First-principles data

[r²SCAN+rVV10] clean β-Si3N4(0001) slab, C atom (in C12H9Co2O6; bonded to C and 2 Co, and to Si of the surface) of reacted dicobalt hexacarbonyl tert-butylacetylene (split into C12H9Co2O6 (on N and Si) and H (on N)), coverage 0.67 per nm² (remark: the surface is metastable, as it has a lower form; other products may be lower): d(C–C) = 1.35 Å, shortest C–Co bond = 1.92 Å, C-Co bond length (max) = 1.96 Å, adsorbate–surface C–Si bond length = 1.78 Å, vertical offset Δz from the highest non-H atom of the pre-adsorption surface = 1.3 Å
[r²SCAN+rVV10] hydroxylated α-cristobalite SiO2(101) (single silanols, 4.9 OH/nm²), C atom (bonded to 3 C and Ga; one of 3 alike) of intact adsorbed Ga(tBu)3, coverage 0.61 per nm²: d(C–C) = 1.53 Å, r(C-Ga) = 2.03 Å, vertical offset Δz from the highest non-H atom of the pre-adsorption surface = 2.4 Å